Computed values

Within HSE06 hybrid DFT, LiCuHgSiS4 in I-4 (remark: doubtful) is found to have a hole mass (harmonic mean over directions) of 2.389 m_e.
Cs2Na2HgSb2 in R-3m was studied in DFT (PBEsol), where its hole mass (harmonic mean over directions) equals 1.079 m_e, its elastic constant C11 equals 19.19 GPa, its elastic constant C12 equals 6.29 GPa, its elastic constant C13 equals 7.95 GPa and its elastic constant C33 equals 29.67 GPa.
Within vdW-DF-cx, InAsO4 in I4_1/amd is found to have a hole mass (harmonic mean over directions) of 2.552 m_e.
Within r2SCAN meta-GGA, YInSe2 in R-3m is found to have a hole mass (harmonic mean over directions) of 0.232 m_e.
BeMgSn2As4 in I-42m was studied in r2SCAN meta-GGA, where its hole mass (harmonic mean over directions) equals 0.138 m_e.
LaTiBiO6 in P312 was studied in DFT (PBEsol) (remark: doubtful), where its hole mass (harmonic mean over directions) equals 3.931 m_e.
K2TlTaSe4 in I-42m was studied in TM, where its hole mass (harmonic mean over directions) equals 0.847 m_e.
AlGa3O4F4 in P-6m2 was studied in r2SCAN meta-GGA, where its hole mass (harmonic mean over directions) equals 2.379 m_e, its shear modulus (Hill average) equals 70.41 GPa, its Young's modulus (Hill average) equals 185.9 GPa, its elastic constant C11 equals 282.3 GPa, its elastic constant C12 equals 184.4 GPa and its elastic constant C13 equals 46.42 GPa.
PbSiS4 in I-4 was studied in optB88-vdW (remark: doubtful: it relaxed to a cell whose proportions differ from the given one's by over 8%), where its hole mass (harmonic mean over directions) equals 0.580 m_e.
Within DFT (PBEsol), KLiTlSb in R3m (remark: doubtful: the gap is so narrow that the bands may be inverted) is found to have a hole mass (harmonic mean over directions) of 0.393 m_e.
RbAgH2Br4 in I222 was studied in r2SCAN meta-GGA (remark: doubtful), where its hole mass (harmonic mean over directions) equals 1.980 m_e.
Cs4I3F in Pm-3m was studied in DFT (PBEsol) (remark: doubtful), where its hole mass (harmonic mean over directions) equals 7.657 m_e.
InGaAl2P4 in R3m was studied in DFT (PBEsol), where its hole mass (harmonic mean over directions) equals 0.299 m_e.
SnZn3SSe3 in Pmm2 was studied in GLLB-SC, where its hole mass (harmonic mean over directions) equals 0.863 m_e.
Cs2AuI in R3m was studied in SCAN+rVV10, where its hole mass (harmonic mean over directions) equals 0.882 m_e.
NaK3TiS4 in P-43m was studied in DFT (PBEsol) (remark: doubtful), where its hole mass (harmonic mean over directions) equals 4.846 m_e.
Within PBEsol+D3(BJ), MgZn5S4Se2 in P3m1 is found to have a hole mass (harmonic mean over directions) of 0.434 m_e.
CaGa4P4S in R3m was studied in r2SCAN meta-GGA, where its hole mass (harmonic mean over directions) equals 0.281 m_e.
Within rVV10, TlHI2 in C2/c is found to have a hole mass (harmonic mean over directions) of 0.824 m_e, a shear modulus (Hill average) of 3.08 GPa, a Young's modulus (Hill average) of 8.61 GPa and a Poisson's ratio (Hill average) of 0.397.
Within r2SCAN meta-GGA, Hg3MgS2Se2 in Cmm2 is found to have a hole mass (harmonic mean over directions) of 0.179 m_e.
Within DFT-LDA, MgZn2S2Se in Imm2 is found to have a hole mass (harmonic mean over directions) of 0.437 m_e.
Be2Ge2PBiAs2 in C2 was studied in HSE06 hybrid DFT, where its hole mass (harmonic mean over directions) equals 0.166 m_e and its energy of mixing from Be2Ge2PAs3 and Be2Ge2PBi3 in the C2 structure equals 23.11 meV/atom.
Within r2SCAN meta-GGA, Rb4AuICl2 in P2/m is found to have a hole mass (harmonic mean over directions) of 2.075 m_e.
Within mBEEF, BaLa2ZrO6 in R3 is found to have a hole mass (harmonic mean over directions) of 1.710 m_e.